Compound  System  Theory  Hirshfeld charge on Ru [e]  Hirshfeld charge on the terminal H atom bonded to the central Ru [e]  Hirshfeld charge of the hexafluoroacetylacetonato ligand [e]  net Hirshfeld charge of each carbonyl (CO) ligand [e]  Hirshfeld spin density on Ru  Hirshfeld spin on the terminal H bound directly to the central Ru
gaseous RuH(hfac)(CO)2⁺  doublet, cation of: dicarbonyl(hexafluoroacetylacetonato)hydridoruthenium  ωB97X-D3(BJ)  0.57  0.03  0.01  0.19  0.80  0.00